tetragonal K2PtH4 (potassium platinum hydride) (space group P4/mmm, tetragonal)
functional: PBE0
volume per atom: 18.2 Å^3/atom